DFT results

- pair of neutral As and Bi atoms in vacuum, lowest electronic state found, head-on collision, vs. center-of-mass energy: scalar-relativistic Hartree-Fock (remark: not checked against measurements; lacks spin-orbit coupling, which matters here) distance of closest approach (at 1 eV) 2.113 Å, distance of closest approach (at 3 eV) 1.970 Å, distance of closest approach (at 10 eV) 1.742 Å, distance of closest approach (at 30 eV) 1.494 Å, distance of closest approach (at 100 eV) 1.201 Å
- low-density SiO$_2$ glass, one HCl molecule, bottleneck of one cell, ring = 8 Si + 8 O, d(bottleneck center–nearest atom) = 2.79 Å in the unperturbed host, guest–host d$_{min}$ = 1.77 Å for H···O: transition-state theory on r²SCAN+rVV10 (remark: not checked against measurements; the glass is a bond-switching model; may hold only below about 10^5 Pa; the top is approximate, as no saddle converged; uncertain by an order of magnitude or more; a real film may be far more permeable) log10 of the permeability in mol/(m s Pa) (that cell's, dilute gas, 25 °C) -14.5
- amorphous InGaZnO4 (cooled at 3 K/ps), Zn atom (neighbours O at 2.02, 2.05, 2.06, 2.07 and 2.10 Å; nearest metal Zn at 2.78 Å), defect-free, quenched sample 3: r²SCAN ΔSCF (remark: not checked against measurements; a learned potential made the glass) core-level Zn 2p binding-energy shift (relative to its element's mean in the defect-free film) -0.18 eV
- elementary step CH$_2$C* → CHC* + H* at the Al/Ni-terminated (110) surface of NiAl: harmonic transition-state theory on optB88-vdW//rev-vdW-DF2 (remark: the same calculation in rev-vdW-DF2 missed its lab check on barriers) log10 of the forward rate constant in s⁻¹ (200 °C) 4.2, log10 of the forward rate constant in s⁻¹ (300 °C) 5.7, log10 of the forward rate constant in s⁻¹ (400 °C) 6.7, log10 of the backward rate constant in s⁻¹ (300 °C, per site at unit coverages) 6.5
- aqueous Si–N bond hydrolysis in the silicon nitride model cluster Si(NH$_2$)$_3$-NH$_2$ with assistance from H$_2$PO$_4$⁻, extra explicit waters: 3, etchant: 1 M, mechanism: associative: r²SCAN-D4/SMD//B3LYP-D4 (remark: this method missed its lab check) Gibbs energy of the reactant complex relative to the separated reactants (25 °C) 1.1 kJ/mol, Gibbs energy of the first transition state relative to the separated reactants (Si-O forms, 25 °C) 22.2 kJ/mol, Gibbs energy of the first intermediate relative to the separated reactants (adduct, 25 °C) -24.6 kJ/mol, Gibbs energy of the second transition state relative to the separated reactants (2 H transfers, 25 °C) -21.9 kJ/mol, Gibbs energy of the second intermediate relative to the separated reactants (adduct, 25 °C) -58.1 kJ/mol, Gibbs energy of the third transition state relative to the separated reactants (Si-O forms, 25 °C) 17.4 kJ/mol
- the reaction cyclo[C(CH2CH3)(SiCl)CHCHCHCH]* → (EtCp)* + SiCl* on Si-terminated IrSi(011) (axes b < a < c): RPBE//rev-vdW-DF2 activation barrier from the adsorbed reactant 0.39 eV
- Ca-Mo co-doped Pbcn HfO$_2$ (6.25 cat.% Ca, 6.25 cat.% Mo), fully relaxed, single Hf$_{28}$Ca$_2$Mo$_2$O$_{64}$ SQS: DFT-PBEsol (remark: not checked against measurements) calculated band gap (counting any defect levels) 2.25 eV
- tetragonal (P42/nmc) HfO2 with Sc on 12.5% of the cation sites and Nb on 12.5% of the cation sites, stress-free, one quasi-random Hf24Sc4Nb4O64 cell: DFT-PBEsol (remark: not checked against measurements; the tetragonal cell is distorted, and is tetragonal only on average) mean optical permittivity 5.34
- atomic H on CN-precovered Mo(110) (4.6 CN/nm²), supercell area of 1.75 nm²: optB88-vdW//rev-vdW-DF2 (remark: the same calculation in rev-vdW-DF2 missed its lab check on clean surfaces) formation energy (against H2(g)) -0.48 eV
- amorphous gallium-zinc oxide (1:5 Ga:Zn), O atom (neighbours Zn at 1.91 Å (which has 3 O), Zn at 1.93 Å (3 O), Zn at 2.01 Å (3 O), Zn at 2.03 Å (4 O); 2.99 Å from the defect) at an O vacancy (charge +1; the missing O was bonded to 5 Zn; nearest metals Zn at 2.2 Å, Zn at 2.2 Å, Zn at 2.3 Å, Zn at 2.4 Å and Zn at 2.7 Å): DFT-r2SCAN (remark: a learned potential made the glass; it may ionize in a larger cell; this form is never the stable one in HSE06) net s spin on the atom (in its PAW sphere) 0.009 electrons, net p spin on the atom (in its PAW sphere) 0.039 electrons
- Ir(111) with O at the transition state for inward diffusion, θ_O = 10.3 nm⁻² (6 atoms/cell), least-bound adatom between its lowest on-surface minimum and its lowest subsurface minimum at depth ≤ 2.15 Å, rest of the adlayer still adsorbed: rev-vdW-DF2 (remark: the saddle leads to a state with a displaced host atom) height of O above the clean surface's top atoms 0.31 Å, distance from O to the nearest Ir 1.98 Å, distance from O to the nearest O 2.42 Å, distance from O to the nearest other O of the layer 2.42 Å, Bader charge of O -0.82 e
- free-standing (011) slab of monoclinic (P21/c) HfO$_2$ with 8 cation layers, H$_2$O adsorbed on both faces, 4 per 37 Å² on each: r²SCAN+rVV10 (remark: not checked against measurements) mean bond length of O bound to 3 cations (at the surface) 2.08 Å, mean Bader charge of O bound to 3 cations (at the surface) -1.30 e, mean bond length of OH bound to 1 cation (at the surface) 2.10 Å, mean Bader charge of OH bound to 1 cation (at the surface) -0.69 e, mean bond length of OH bound to 2 cations (at the surface) 2.10 Å, mean Bader charge of OH bound to 2 cations (at the surface) -0.67 e